α-quartz SiO<sub>2</sub>(10-10) with 7.6 × 10¹⁴ vicinal silanols cm⁻², etch step (*O)2SiF2 + HF(g) + H2O(g) → (*O)SiF3 + *OH + H2O(g) (HF breaking the Si-O back bond, with H2O as the proton's relay; once the site has reacted with 1 HF), 1.31 nm² cell / HSE06-D3(BJ)//r2SCAN+rVV10 with a ωB97M-V cluster correction (remark: not checked against measurements; a better way to the gas may need less) / desorption energy of the gaseous product: -0.01 eV
W<sub>2</sub>N [I4<sub>1</sub>/amd, No. 141], isolated [100] nanowire with a diameter of 0.46 nm, made, 6 atoms per repeat, as W4N2, 300 K, current along the wire / PBEsol on rescaled r2SCAN geometries (remark: not checked against measurements; very sensitive to the Fermi level; run without spin, though it may be magnetic) / ballistic conductance: 1.79 G₀ / ballistic conductance per cross-sectional area: 0.829 ×10¹⁵ S/m² / ratio to the bulk's ballistic conductance per area: 0.904 / ratio to the bulk's conductivity (at the same constant relaxation time): 1.03
solid Cu(C5H2F7N2)2 (C5H2F7N2 has SMILES N=C(C(F)=C([NH-])C(F)(F)F)C(F)(F)F), molecular crystal, space group P21/c, 4 formula units per primitive cell / r2SCAN-D4//rev-vdW-DF2 (remark: the same calculation in rev-vdW-DF2 missed its lab check on differences between like compounds) / sublimation enthalpy at 298 K: 118.4 kJ/mol
IrO<sub>2</sub> [P4<sub>2</sub>/mnm, No. 136], Ag replacing O, rich limits set by the pure elements or spontaneous vacancies, ignoring other compounds / r2SCAN (remark: not checked against measurements) / solution energy (Ir-rich, Ag from bulk Ag): 5.41 eV / solution energy (O-rich, Ag from bulk Ag): 6.84 eV
Pt<sub>2</sub>Al<sub>3</sub> [P-3m1, No. 164], freestanding 2.99 nm (10-10) film, 25 atomic layers, both faces Al-terminated, 300 K, current along [0001] / RPBE on rescaled r2SCAN geometries (remark: not checked against measurements) / ballistic conductance per width: 10.1 G₀/nm / ballistic conductance per cross-sectional area: 0.258 ×10¹⁵ S/m² / ratio to the bulk's ballistic conductance per area: 0.798 / ratio to the bulk's conductivity (at the same constant relaxation time): 0.729
a-InGaZnO (In:Ga:Zn = 4:1:1), Ga atom (bonded to 4 O; 3.45 Å from the defect) at an O vacancy holding one H (charge -1; as H on metal; the missing O was bonded to 2 In, 1 Ga and 1 Zn; nearest metals Zn at 2.0 Å, In at 2.2 Å, In at 2.3 Å, Ga at 2.5 Å and Ga at 3.3 Å) / r2SCAN (remark: not checked against measurements; a learned potential made the glass; it may ionize in a larger cell; metals trap two of the electrons, and in HSE06 such forms are almost never as stable as charge +1; without the cell's charged background, about 0.2 eV higher per unit of positive charge; with the core hole its sign may differ) / initial-state Ga 1s binding-energy shift (relative to its element's mean in the defect-free film): -0.25 eV / initial-state Ga 1s binding-energy shift (relative to the same atom without the defect): -0.06 eV
Si<sub>4</sub>O<sub>5</sub>N<sub>2</sub> glass, reaction Si-N + HCl → Si-Cl + H-N of one molecule with one Si-N bond, at one 1.71 Å bond picked as typical, with the attacked Si bonded to 1 O and 3 N, and the leaving N to 3 Si at angles of 113° and 119° to the bond / r2SCAN on r2SCAN+rVV10 geometries (remark: barely checked against measurements; a learned potential made the glass; probably about 0.2 eV too low, to judge by coupled cluster on molecules; the highest of 2 saddles; the attacked bond doesn't fully break) / transition-state energy (relative to the free gas and the empty glass): 1.68 eV / activation barrier (from the molecule's lowest state beside the bond): 1.30 eV
the gas-phase dissociation IrCp(vtms)(CO)⁺ → IrCp(CO)⁺ + SiMe3(vinyl), vtms: vinyltrimethylsilane / ωB97M-V//ωB97X-D3(BJ) (remark: not checked against measurements) / dissociation energy at 0 K: 2.70 eV